Simulation summary

formula	case	theory	remark	reaction energy for uptake of the ligand [eV]
amorphous HfO2 with 6.7 F per nm²	reaction HfBr2* + F* + SiBr4(g) → HfBr3* + SiFBr3(g) at a top Hf atom (originally bonded to 5 F and 1 O), 1.19 nm² cell	RPBE//r²SCAN+rVV10	not checked against measurements; a state may be metastable; one patch of a glass that a learned potential made; the surface is metastable, as it has a lower form	-0.05
InF3 (01-12)	reaction In* + F* + SiH4(g) → InH* + SiH3F(g) at a top In atom (originally bonded to 6 F), simulation cell with a 1.17 nm² cross-section parallel to the surface	RPBE//r²SCAN+rVV10	not checked against measurements; a state may be metastable	0.01
SrF2 (111)	reaction SrH* + F* + H2(g) → SrH2* + HF(g) at a top Sr atom (originally bonded to 7 F), simulation cell with a 1.29 nm² cross-section parallel to the surface	r²SCAN+rVV10	not checked against measurements	2.53
bare wz-ZnO(10-10)	reaction ZnCl2* + pyridine(g) → ZnCl2(py)* (py = pyridine) at a top Zn atom (originally bonded to 3 O), simulation cell with a 1.34 nm² cross-section parallel to the surface	ωB97M-V//r²SCAN+rVV10	not checked against measurements; a state may be metastable	-1.29
CaF2(111)	reaction Ca* + F* + Hhfac(g) → Ca(hfac)* + HF(g) at a top Ca atom (originally bonded to 7 F), 1.52 nm² cell	HSE06-D3(BJ)//r²SCAN+rVV10	not checked against measurements	0.09
Cu(111) with an adatom	reaction CuCl* + PMe3(g) → CuCl(PMe3)* at the added Cu atom (originally bonded to 3 Cu), 1.37 nm² cell	r²SCAN+rVV10	not checked against measurements	-1.91
amorphous ZrF4	reaction Zr(CH3)* + F* + Al(CH3)3(g) → Zr(CH3)2* + AlF(CH3)2(g) at a top Zr atom (originally bonded to 6 F), 1.39 nm² cell	RPBE//r²SCAN+rVV10	not checked against measurements; one site of one small amorphous model	0.38
clean surface of amorphous Al2O3	reaction Al(CH3COO)* + CH3COOH(g) → Al(CH3COO)2* + H* (on O) at a top Al atom (originally bonded to 3 O), simulation cell with a 1.11 nm² cross-section parallel to the surface	r²SCAN+rVV10	not checked against measurements; one patch of a glass that a learned potential made	-2.87
MgCl2 (10-14)	reaction Mg* + Cl* + HBr(g) → MgBr* + HCl(g) at a top Mg atom (originally bonded to 5 Cl), simulation cell with a 1.56 nm² cross-section parallel to the surface	r²SCAN+rVV10	not checked against measurements	-0.02
HfF4 (100)	reaction Hf(OCH3)2* + F* + CH3OH(g) → Hf(OCH3)3* + HF(g) at a top Hf atom (originally bonded to 6 F), simulation cell with a 1.52 nm² cross-section parallel to the surface	RPBE//r²SCAN+rVV10	not checked against measurements; a state may be metastable	0.94
amorphous HfF4	reaction HfI3* + F* + HI(g) → HfI4* + HF(g) at a top Hf atom (originally bonded to 6 F), simulation cell with a 1.39 nm² cross-section parallel to the surface	RPBE//r²SCAN+rVV10	not checked against measurements; a state may be metastable; one site of one small amorphous model	0.99
clean bixbyite In2O3(111)	reaction In(OCH3)2* + CH3OH(g) → In(OCH3)3* + H* (on O) at a top In atom (originally bonded to 5 O), simulation cell with a 1.78 nm² cross-section parallel to the surface	RPBE//r²SCAN+rVV10	not checked against measurements; a state may be metastable	0.22
ScF3(100) at its fivefold site	reaction Sc* + F* + Sn(acac)2(g) → Sc(acac)* + SnF(acac)(g) at a top Sc atom (originally bonded to 5 F), simulation cell with a 1.62 nm² cross-section parallel to the surface	r²SCAN+rVV10	not checked against measurements	-1.11
amorphous AlF3	reaction Al* + F* + CH4(g) → Al(CH3)* + HF(g) at a top Al atom (originally bonded to 5 F), 1.39 nm² cell	HSE06-D3(BJ)//r²SCAN+rVV10	not checked against measurements; one site of one small amorphous model	1.80
(110)-oriented rutile SnO2 with a bare surface	reaction Sn(CF3COO)* + CF3COOH(g) → Sn(CF3COO)2* + H* (on O) at a top Sn atom (originally bonded to 5 O), simulation cell with a 1.29 nm² cross-section parallel to the surface	HSE06-D3(BJ)//r²SCAN+rVV10	not checked against measurements; a state may be metastable; sensitive to the slab's thickness	-0.61
bare β-Ga2O3(010)	reaction Ga(acac)2* + Hacac(g) → Ga(acac)3* + H* (on O) at a top Ga atom (originally bonded to 3 O), 1.37 nm² cell	r²SCAN+rVV10	not checked against measurements; a state may be metastable; crowded by its periodic images; the surface is metastable, as it has a lower form	-2.29
amorphous AlOF	reaction Al* + F* + HCOOH(g) → Al(HCOO)* + HF(g) at a top Al atom (originally bonded to 4 F and 2 O), rebuilt surface, 1.39 nm² simulation cell	RPBE//r²SCAN+rVV10	not checked against measurements; one site of one small amorphous model	-0.37
bare monoclinic ZrO2(-111)	reaction Zr(hfac)* + Hhfac(g) → Zr(hfac)2* + H* (on O) at a top Zr atom (originally bonded to 6 O), 1.33 nm² cell	r²SCAN+rVV10	not checked against measurements; a state may be metastable	-2.34
ZnF2 (110)	reaction Zn* + F* + H(Me2amd)(g) → Zn(Me2amd)* + HF(g) (Me2amd = N,N'-dimethylacetamidinate) at a top Zn atom (originally bonded to 5 F), simulation cell with a 1.65 nm² cross-section parallel to the surface	rev-vdW-DF2//r²SCAN+rVV10	not checked against measurements	-0.24
NiCl2(10-14) with one added NiCl2 unit	reaction Ni* + PEt3(g) → Ni(PEt3)* at the added Ni atom (originally bonded to 4 Cl), 1.44 nm² cell	ωB97M-V//r²SCAN+rVV10	not checked against measurements; another spin state is close in energy	-2.44
Si3N4(0001) (beta phase) with surface concentrations of 6.0 × 10¹⁴ F/cm² and 6.0 × 10¹⁴ NH/cm²	reaction Si* + F* + SiI4(g) → SiI* + SiFI3(g) at a top Si atom (originally bonded to 3 N and 1 F), simulation cell with a 1.50 nm² cross-section parallel to the surface	ωB97M-V//r²SCAN+rVV10	not checked against measurements	0.26
δ-ZnCl2 cut to expose its (100) plane	reaction Zn(acac)* + Cl* + Hacac(g) → Zn(acac)2* + HCl(g) at a top Zn atom (originally bonded to 4 Cl), simulation cell with a 1.82 nm² cross-section parallel to the surface	ωB97M-V//r²SCAN+rVV10	not checked against measurements	0.49
amorphous SiO2 with 1.4 free OH per nm²	reaction Si* + CF3COOH(g) → Si(CF3COO)* + H* (on O) at a top Si atom (originally bonded to 4 O), simulation cell with a 1.45 nm² cross-section parallel to the surface	HSE06-D3(BJ)//r²SCAN+rVV10	not checked against measurements; one patch of a glass that a learned potential made; the site is in a strained three-membered ring; the surface is metastable, as it has a lower form	-1.66
LaF3 (0001)	reaction La* + F* + SiBr4(g) → LaBr* + SiFBr3(g) at a top La atom (originally bonded to 9 F), simulation cell with a 1.33 nm² cross-section parallel to the surface	HSE06-D3(BJ)//r²SCAN+rVV10	not checked against measurements	-0.83
bare CoO(100)	reaction Co(hfac)* + Hhfac(g) → Co(hfac)2* + H* (on O) at a top Co atom (originally bonded to 5 O), 1.42 nm² cell	HSE06-D3(BJ)//r²SCAN+rVV10	not checked against measurements; crowded by its periodic images	-1.26
CoCl2 (10-14)	reaction CoH* + Cl* + H2(g) → CoH2* + HCl(g) at a top Co atom (originally bonded to 5 Cl), simulation cell with a 1.49 nm² cross-section parallel to the surface	r²SCAN+rVV10	not checked against measurements; a state may be metastable; another spin state is close in energy; includes a rearrangement of the surface	1.49